PBEsol+D3(BJ)+SOC predicts that Cs2Li4BiSb in Pmm2 has a VRH shear modulus G of 11.06 GPa, a modulus of elasticity (Hill average) of 27.76 GPa, a Poisson's ratio from the Hill-averaged bulk and shear moduli of 0.255, an aggregate compressional wave velocity VP of 2.751 km/s and a polycrystalline transverse sound velocity of 1.579 km/s.
MACE-MPA-0 (machine-learned potential) predicts that Gd3HfO in P-4m2, tetragonal has a VRH shear modulus G of 42.00 GPa, a modulus of elasticity (Hill average) of 108.7 GPa, an ω_max(Γ) of the simulation cell of 354.5 cm⁻¹, a Poisson's ratio from the Hill-averaged bulk and shear moduli of 0.294, an aggregate compressional wave velocity VP of 3.883 km/s and a polycrystalline transverse sound velocity of 2.096 km/s.
PET-OMAD-S (machine-learned potential) gives half-Heusler VCoSn a VRH shear modulus G of 54.74 GPa, a modulus of elasticity (Hill average) of 147.3 GPa, a second-order elastic constant C11 of 270.1 GPa, a second-order elastic constant C12 of 103.7 GPa, a second-order elastic constant C44 of 41.10 GPa and a Poisson's ratio from the Hill-averaged bulk and shear moduli of 0.346.
PET-OMAD-S (machine-learned potential) gives Ag4In3SnSb4 in Pm, monoclinic a VRH shear modulus G of 13.34 GPa, a modulus of elasticity (Hill average) of 37.58 GPa, an ω_max(Γ) of the simulation cell of 163.6 cm⁻¹, an alloy formation enthalpy from the Ima2 parent compounds AgInSb and AgSnSb of 0.014 meV/atom, a Poisson's ratio from the Hill-averaged bulk and shear moduli of 0.408 and an aggregate compressional wave velocity VP of 3.196 km/s.
LDA predicts that Al4PAsSb2 in P-4m2, tetragonal has a VRH shear modulus G of 38.06 GPa, a modulus of elasticity (Hill average) of 95.99 GPa, a second-order elastic constant C11 of 125.8 GPa, a second-order elastic constant C12 of 26.57 GPa and a second-order elastic constant C13 of 49.07 GPa.
PET-OMat-S (machine-learned potential) predicts that Ga4P2AsSb in P-4m2, tetragonal has a VRH shear modulus G of 37.47 GPa, a modulus of elasticity (Hill average) of 93.30 GPa, a second-order elastic constant C11 of 118.1 GPa, a second-order elastic constant C12 of 22.09 GPa, a second-order elastic constant C13 of 43.49 GPa and a second-order elastic constant C33 of 94.55 GPa.
r2SCAN predicts that Ca4Mn4Sn3Ge in I4mm, tetragonal (remark: not the ground state; doubtful) has a VRH shear modulus G of 30.46 GPa, a modulus of elasticity (Hill average) of 75.70 GPa, a second-order elastic constant C11 of 88.69 GPa, a second-order elastic constant C12 of 19.62 GPa, a second-order elastic constant C13 of 36.26 GPa and a second-order elastic constant C33 of 80.23 GPa.
PET-MAD-S 1.6 (machine-learned potential) predicts that Sr2BN2H in R-3m, rhombohedral has a VRH shear modulus G of 14.35 GPa, a modulus of elasticity (Hill average) of 38.24 GPa, a second-order elastic constant C11 of 77.11 GPa, a second-order elastic constant C12 of 38.96 GPa, a second-order elastic constant C13 of 24.37 GPa and a second-order elastic constant C33 of 39.69 GPa.
r2SCAN gives half-Heusler ScNiSb a VRH shear modulus G of 73.48 GPa, a modulus of elasticity (Hill average) of 180.9 GPa, a second-order elastic constant C11 of 216.1 GPa, a second-order elastic constant C12 of 60.05 GPa, a second-order elastic constant C44 of 70.60 GPa and an ω_max(Γ) of the simulation cell of 258.8 cm⁻¹.
rVV10 gives SnGeBi2Te5 in R3m a VRH shear modulus G of 13.00 GPa, a modulus of elasticity (Hill average) of 34.16 GPa, a second-order elastic constant C11 of 57.88 GPa, a second-order elastic constant C12 of 22.19 GPa and a second-order elastic constant C13 of 20.00 GPa.
PBEsol gives In3AlGa2Sb6 in P31m, trigonal a VRH shear modulus G of 23.51 GPa, a modulus of elasticity (Hill average) of 60.31 GPa, an ω_max(Γ) of the simulation cell of 288.8 cm⁻¹, an alloy formation enthalpy from the P3m1 parent compounds InGaSb2 and InAlSb2 of 1.307 meV/atom, a Poisson's ratio from the Hill-averaged bulk and shear moduli of 0.282 and a Vickers hardness predicted by an empirical model of 3.550 GPa.
PBEsol gives CsInS2 in R-3m, rhombohedral a VRH shear modulus G of 22.06 GPa, a modulus of elasticity (Hill average) of 57.15 GPa, a second-order elastic constant C11 of 73.29 GPa, a second-order elastic constant C12 of 34.91 GPa and a second-order elastic constant C13 of 28.21 GPa.